DFT results

At the HSE06 level, hexagonal K3Bi (P63/mmc, no. 194) shows a calculated band gap of 0.54 eV.
At the LDA level, the Ca-Cu compound CaCu (Pm-3m, no. 221) shows an energy of formation of -0.02 eV per atom.
At the anisotropic Eliashberg theory in PBEsol level, the Sc-Pt-Cu compound ScPtCu4 (F-43m, no. 216) shows a superconducting temperature by anisotropic Eliashberg theory of 0.1 K.
At the phonons alone in r2SCAN, at 300 K level, CaCoGeH (P4/nmm) shows a mean free path of electrons at 300 K in r2SCAN of 9.2 nm.
According to r2SCAN+D4, GeSF2 (Cmc21, no. 36) has a binding energy of chains of 81 meV/Å.
At the r2SCAN level, the Na-Zn-Al compound NaZn4Al (P-6m2, no. 187) shows a phonon-limited resistivity at 300 K along the best direction of 12.46 μΩ cm, a ratio of the highest to the lowest resistivity by direction of 1.78, a phonon-limited resistivity at 77 K by Ziman's formula in r2SCAN of 3.41 μΩ cm, a rise of the phonon-limited resistivity with temperature at 300 K in r2SCAN of 0.352 % per K, a Drude lifetime of the electrons at 300 K in r2SCAN of 6.9 fs and a plasma energy in r2SCAN of 6.35 eV.
At the G0W0@r2SCAN (with r2SCAN's spin-orbit coupling added) level, the lanthanum iodide LaI5 (P21212, no. 18) shows a calculated least direct gap by G0W0 with spin-orbit coupling of 1.98 eV and a calculated excess of the least direct gap over the band gap by G0W0 with spin-orbit coupling of 0.00 eV.
According to HSE06, AgIn2Te3I (Cm) has a calculated band gap of 1.23 eV.
According to r2SCAN, KP8 (P1) has a density of 1.91 g/cm³, an energy above competing phases of 18 meV/atom and a cohesive energy of 3.31 eV/atom.
According to r2SCAN, the niobium selenide Nb2Se3 (P21/m, no. 11) has a share of sunlight that a flat surface absorbs of 59 %, a transmittance of daylight through a film 200 nm thick of 0.0 %, a reflectance at 633 nm of 39 %, a plasmonic quality −ε1/ε2 at 633 nm of 0.00 and a contrast of the reflectance between polarisations at 633 nm of 3 points.
At the r2SCAN level, Ba2LaSbO6 (R-3, no. 148) shows a density of 6.49 g/cm³, an energy above competing phases of -78 meV/atom and a cohesive energy of 5.62 eV/atom.
According to PBE, NaCu2Ge (R-3m) has a density of 4.63 g/cm³, an energy above competing phases of 55 meV/atom, a cohesive energy of 2.99 eV/atom and a states at Fermi level of 0.34 per eV per atom.